wurtzite AlN (P63mc), O on N's site next to a vacancy of Al, charge 0, spin 1, about Cs symmetry, nucleus: Al with 4 N at 1.87 to 1.89 Å, 1.87 Å from the atom with the most spin, mean of 2 alike, the lower in isotropic coupling's size of 2 such by HSE06 (remark: the isotropic part lacks core polarization) → ²⁷Al Fermi contact coupling A_iso -13.4 MHz, ²⁷Al dipolar hyperfine coupling b (A_∥ = a_iso + 2b) 0.46 MHz
α-alumina (R-3c, rhombohedral), C_i defect, charge +1, spin 1/2, about C1 symmetry, nucleus: Al with 5 O at 1.80 to 2.06 Å and 1 C at 1.86 Å, 1.86 Å from the atom with the most spin by PBEsol on HSE06 geometries (remark: this charge is never the stable one; the isotropic part lacks core polarization) → ²⁷Al Fermi contact coupling A_iso -11.0 MHz, ²⁷Al dipolar hyperfine coupling b (A_∥ = a_iso + 2b) 2.85 MHz
carbon (C) (Fd-3m, cubic), Al_C defect, charge 0, spin 1/2, about C3v symmetry, nucleus: Al with 4 C at 1.77 to 1.84 Å, part of the defect, 1.84 Å from the atom with the most spin by r2SCAN on HSE06 geometries (remark: the isotropic part lacks core polarization) → ²⁷Al Fermi contact coupling A_iso -19.2 MHz, ²⁷Al dipolar hyperfine coupling b (A_∥ = a_iso + 2b) 18.3 MHz